DFT results

## tBuCOOH adsorbed on Ru(0001), with a full layer of H in fcc hollows, coverage 0.99 per nm², intact
vdW-DF2 results
remark: not checked against measurements
E<sub>slab</sub>+ads − E<sub>slab</sub> − E<sub>ads</sub>,free: -0.41 eV

## ZrO<sub>2</sub> in the tetragonal P42/nmc phase with 12.5% titanium substitution on the cation sublattice, in-plane lattice fixed to the polar phase's (111) plane at 0% biaxial strain, most stable orientation of this phase, one Zr<sub>28</sub>Ti<sub>4</sub>O<sub>64</sub> special quasirandom structure
r2SCAN+rVV10 results
remark: not checked against measurements; the tetragonal cell is distorted, and is tetragonal only on average
mean optical dielectric constant: 5.21